(0001) surface of β-Si₃N₄ with NH₂ and NH coverages of 6.0 and 6.0 nm⁻², C atom (in C4H10Ga; bonded to 2 H, C and Ga; one of 2 alike) of the adsorbed product of the step N-H* + GaEt3 → N-GaEt2* + C2H6, coverage 0.67 per nm² by PBEsol ΔSCF on r²SCAN+rVV10 geometries (remark: its lab check passed, but had no case like this; the product may have lower forms) → core-level C 1s binding energy (from the vacuum level of the adsorbate-free surface, calibrated to one measured line) 287.38 eV
silanol-terminated SiO₂ (α-cristobalite, (101) face) with 4.9 single ≡Si–OH sites per nm², C atom (in C3H11HfO3Si; bonded to 3 H and Si; one of 3 alike) of the adsorbed product of the step Hf-O-H* + SiMe3(NMe2) → Hf-O-SiMe3* + HNMe2 (earlier: HfCl4 binds at O-H and loses Cl as HCl, then H2O replaces the grafted group's Cl with OH, releasing HCl (three times)), coverage 0.61 per nm² by PBEsol ΔSCF on r²SCAN+rVV10 geometries (remark: its lab check passed, but had no case like this; the product may have lower forms) → core-level C 1s binding energy (from the vacuum level of the adsorbate-free surface, calibrated to one measured line) 289.71 eV
gaseous bis(1-dimethylamino-2-methyl-2-propoxo)nickel (Ni(dmamp)2), C atom (bonded to 3 H and N; one of 4 alike), isolated molecule by PBEsol ΔSCF on r²SCAN+rVV10 geometries (remark: its lab check passed, but lacked some of these elements) → core-level C 1s binding energy (from the vacuum level, calibrated to one measured line) 290.99 eV, core-level C 1s binding-energy shift (relative to C bonded to 4 H in gaseous CH4) 0.15 eV
bare α-Al₂O₃ (0001) substrate, C atom (in C6H18N3Zr; bonded to 3 H and N; C-N 1.47 Å; one of 5 alike) of reacted ZrCp(NMe2)3 (split into C6H18N3Zr (on Al and O) and C5H5 (on Al)), coverage 0.73 per nm² by HSE06 ΔSCF on r²SCAN+rVV10 geometries (remark: its lab check passed, but had no case like this; other products may be lower) → core-level C 1s binding energy (from the vacuum level of the adsorbate-free surface, calibrated to one measured line) 290.92 eV
gaseous benzotriazole, C atom (bonded to N and 2 C; C-N 1.36 Å, C-C 1.39 to 1.41 Å), isolated molecule by PBEsol ΔSCF on r²SCAN+rVV10 geometries → core-level C 1s binding energy (from the vacuum level, calibrated to one measured line) 291.87 eV, core-level C 1s binding-energy shift (relative to C bonded to 4 H in gaseous CH4) 1.03 eV
unpassivated silicon (100) in the p(2×2) tilted-dimer structure, C atom (bonded to 3 H and C; one of 2 alike) of intact adsorbed AlMe2(OiPr), coverage 0.85 per nm² by PBEsol ΔSCF on r²SCAN+rVV10 geometries (remark: its lab check passed, but had no case like this; at best metastable, as a reacted form is lower) → core-level C 1s binding energy (from the vacuum level of the adsorbate-free surface, calibrated to one measured line) 289.70 eV
clean (110) surface of molybdenum, C atom (in C10H9ClHf; bonded to H, 2 C and Hf, and to Mo of the surface; one of 2 alike) of reacted HfCp2Cl2 (split into C10H9ClHf (on Mo), H (on Mo) and Cl (on Mo)), coverage 0.89 per nm² by r²SCAN ΔSCF on r²SCAN+rVV10 geometries (remark: its lab check passed, but had no case like this; other products may be lower) → core-level C 1s binding energy (from the Fermi level, calibrated to one measured line) 284.40 eV
clean RuAl(110), C atom (bonded to 3 H and Ga) of intact adsorbed GaMe3, coverage 1.00 per nm² by RPBE ΔSCF on r²SCAN+rVV10 geometries (remark: its lab check passed, but had no case like this; at best metastable, as a reacted form is lower) → core-level C 1s binding energy (from the Fermi level, calibrated to one measured line) 283.29 eV
clean m-HfO₂(-111), C atom (bonded to 2 C and N) of intact adsorbed aniline, coverage 0.76 per nm² by HSE06 ΔSCF on r²SCAN+rVV10 geometries (remark: its lab check passed, but had no case like this) → core-level C 1s binding energy (from the vacuum level of the adsorbate-free surface, calibrated to one measured line) 291.37 eV
clean C54-TiSi₂(001) slab, C atom (in C2H6Ga; bonded to 3 H and Ga, and to Ti of the surface; one of 2 alike) of reacted GaMe3 (split into C2H6Ga (on Si and Ti) and CH3 (on Si and Ti)), coverage 0.64 per nm² by RPBE ΔSCF on r²SCAN+rVV10 geometries (remark: its lab check passed, but had no case like this; the thin slab distorts; the surface is metastable, as it has a lower form; other products may be lower) → core-level C 1s binding energy (from the Fermi level, calibrated to one measured line) 284.45 eV
gaseous pentaethoxotantalum (Ta(OEt)5), C atom (bonded to 2 H, O and C; one of 5 alike), isolated molecule by r²SCAN ΔSCF on r²SCAN+rVV10 geometries (remark: its lab check passed, but lacked some of these elements) → core-level C 1s binding energy (from the vacuum level, calibrated to one measured line) 291.67 eV, core-level C 1s binding-energy shift (relative to C bonded to 4 H in gaseous CH4) 0.83 eV, initial-state part of the C 1s shift (relative to C bonded to 4 H in gaseous CH4) 1.79 eV, final-state (screening) part of the C 1s shift (relative to C bonded to 4 H in gaseous CH4) -0.96 eV
hydroxylated MgO(111), with 13.1 bridging OH per nm², C atom (in CH3O3S; bonded to 3 H and S) of the adsorbed product of the step OH* + MeSO3H → O3SMe* + H2O, coverage 1.09 per nm² by HSE06 ΔSCF on r²SCAN+rVV10 geometries (remark: its lab check passed, but had no case like this; the product may have lower forms) → core-level C 1s binding energy (from the vacuum level of the adsorbate-free surface, calibrated to one measured line) 289.12 eV
gaseous tris(acetylacetonato)indium (In(acac)3), C atom (bonded to H and 2 C; one of 3 alike), isolated molecule by r²SCAN ΔSCF on r²SCAN+rVV10 geometries (remark: its lab check passed, but lacked some of these elements) → core-level C 1s binding energy (from the vacuum level, calibrated to one measured line) 289.41 eV, core-level C 1s binding-energy shift (relative to C bonded to 4 H in gaseous CH4) -1.43 eV, initial-state part of the C 1s shift (relative to C bonded to 4 H in gaseous CH4) 0.07 eV, final-state (screening) part of the C 1s shift (relative to C bonded to 4 H in gaseous CH4) -1.50 eV
gaseous (1,5-cyclooctadiene)(ethylcyclopentadienyl)iridium (Ir(EtCp)(cod)), C atom (bonded to 2 H and 2 C; C-C 1.50 to 1.52 Å), isolated molecule by r²SCAN ΔSCF on r²SCAN+rVV10 geometries (remark: its lab check passed, but lacked some of these elements) → core-level C 1s binding energy (from the vacuum level, calibrated to one measured line) 290.64 eV, core-level C 1s binding-energy shift (relative to C bonded to 4 H in gaseous CH4) -0.20 eV, initial-state part of the C 1s shift (relative to C bonded to 4 H in gaseous CH4) 0.87 eV, final-state (screening) part of the C 1s shift (relative to C bonded to 4 H in gaseous CH4) -1.07 eV
Ru(0001), with a quarter layer of O in hcp hollows (2×2), C atom (in C3H7ClSi; bonded to 3 H and C) of reacted Si(nPr)Cl3 (split into C3H7ClSi (on O and Ru) and 2 × Cl (on Ru)), coverage 0.99 per nm² by r²SCAN ΔSCF on r²SCAN+rVV10 geometries (remark: its lab check passed, but had no case like this; other products may be lower; the hole is probably overscreened in this small cell; a charge-transfer final state, so the main line may lie higher) → core-level C 1s binding energy (from the Fermi level, calibrated to one measured line) 284.58 eV
gaseous bis(ethylcyclopentadienyl)ruthenium (Ru(EtCp)2), C atom (bonded to H, 2 C and Ru; the lower in binding energy of 2 such; one of 4 alike), isolated molecule by PBEsol ΔSCF on r²SCAN+rVV10 geometries (remark: its lab check passed, but lacked some of these elements) → core-level C 1s binding energy (from the vacuum level, calibrated to one measured line) 289.90 eV, core-level C 1s binding-energy shift (relative to C bonded to 4 H in gaseous CH4) -0.94 eV
clean (111) surface of rhodium, C atom (bonded to 3 H and B, and to Rh of the surface; one of 3 alike) of intact adsorbed BMe3, coverage 1.01 per nm² by PBEsol ΔSCF on r²SCAN+rVV10 geometries (remark: its lab check passed, but had no case like this) → core-level C 1s binding energy (from the Fermi level, calibrated to one measured line) 283.60 eV
gaseous tert-butanethiol (tBuSH), C atom (bonded to 3 C and S), isolated molecule by PBEsol ΔSCF on r²SCAN+rVV10 geometries → core-level C 1s binding energy (from the vacuum level, calibrated to one measured line) 291.65 eV, core-level C 1s binding-energy shift (relative to C bonded to 4 H in gaseous CH4) 0.81 eV
amorphous InGaZnO₄ with a surface OH density of 6.9 nm⁻², C atom (in CO; bonded to O, and to O and In of the surface) of reacted CO (turned into CHO2 (with OH from the slab, on In and Zn)), coverage 0.86 per nm² by r²SCAN ΔSCF on r²SCAN+rVV10 geometries (remark: its lab check passed, but had no case like this; one small patch, and a learned potential made the glass; the surface is metastable, as it has a lower form; other products may be lower; less sure, as electrons probably drifted into a level that the hole pulls down) → core-level C 1s binding energy (from the vacuum level of the adsorbate-free surface, calibrated to one measured line) 292.80 eV
TiN(111) slab capped by a complete O plane in place of the next N plane, with one O–H bond per three capping O atoms, C atom (in C4H8O; bonded to 3 H and C) of reacted butanal (turned into C4H9O2 (with OH from the slab, on Ti)), coverage 1.08 per nm² by r²SCAN ΔSCF on r²SCAN+rVV10 geometries (remark: its lab check passed, but had no case like this; an idealized termination; other products may be lower; the hole is probably overscreened in this small cell) → core-level C 1s binding energy (from the Fermi level, calibrated to one measured line) 285.62 eV
gaseous trimethyl(pyrrolidino)silane (SiMe3(NC4H8)), C atom (bonded to 2 H, N and C; one of 2 alike), isolated molecule by RPBE ΔSCF on r²SCAN+rVV10 geometries → core-level C 1s binding energy (from the vacuum level, calibrated to one measured line) 290.94 eV, core-level C 1s binding-energy shift (relative to C bonded to 4 H in gaseous CH4) 0.10 eV
hydroxylated wurtzite ZnO(0001) surface with 5.6 OH per nm² in bridge sites, C atom (in C2H6In; bonded to 3 H and In; one of 2 alike) of reacted InMe3 (split into C2H6In (on O) and CH3 (on Zn)), coverage 0.92 per nm² by HSE06 ΔSCF on r²SCAN+rVV10 geometries (remark: its lab check passed, but had no case like this; the slab has an unscreened polarization field; the slab's own field lowers the top's lines by roughly 0.2 eV against the substrate's; other products may be lower) → core-level C 1s binding energy (from the vacuum level of the adsorbate-free surface, calibrated to one measured line) 286.86 eV
clean GaN(10-10), C atom (in CH3In; bonded to 3 H and In) of reacted InMe3 (split into CH3In (on Ga and N), CH3 (on N) and CH3 (on Ga)), coverage 1.01 per nm² by PBEsol ΔSCF on r²SCAN+rVV10 geometries (remark: its lab check passed, but had no case like this; other products may be lower) → core-level C 1s binding energy (from the vacuum level of the adsorbate-free surface, calibrated to one measured line) 289.05 eV
bare, distorted (100) surface of cubic TaN, C atom (bonded to 3 H and Si) of intact adsorbed SiMe2(NMe2)2, coverage 0.65 per nm² by PBEsol ΔSCF on r²SCAN+rVV10 geometries (remark: its lab check passed, but had no case like this; the thin slab distorts; the surface is metastable, as it has a lower form; partly dissociated, with a bond stretched by over 18%; the slab is probably too thin, so it may be 0.4 eV off; the hole is probably overscreened in this small cell) → core-level C 1s binding energy (from the Fermi level, calibrated to one measured line) 285.24 eV